First-principles data

Within DD-PBE0 on HSE06 geometries, the F$_{i}$–Sc$_{Si}$ complex in 4H-silicon carbide (4H polytype, charge +1, spin 1/2, on the quasi-cubic site of Si, about Cs symmetry, nucleus: C with 3 Si at 1.82 to 1.85 Å and 1 Sc at 2.06 Å, 3.69 Å from the atom with the most spin, mean of 2 alike) is found to have a ¹³C isotropic hyperfine parameter a$_{iso}$ of 2.15 MHz, an axial component b of the carbon-13 hyperfine tensor (A∥ = a + 2b) of 3.93 MHz and a spin density integrated over the atom's Voronoi cell of 0.036 electrons.
Within DFT-HSE06, Hg$_{C}$ in carbon (Fd$\bar{3}$m, cubic) (charge +1, spin 3/2, about Td symmetry, nucleus: C with 4 C at 1.54 to 1.56 Å, 2.56 Å from the atom with the most spin, mean of 12 alike) is found to have a ¹³C isotropic hyperfine parameter a$_{iso}$ of 3.32 MHz, an axial component b of the carbon-13 hyperfine tensor (A∥ = a + 2b) of -0.39 MHz, a spin density integrated over the atom's Voronoi cell of 0.015 electrons, a PAW-sphere s spin population of the atom of 0.002 electrons and a PAW-sphere p spin population of the atom of 0.010 electrons.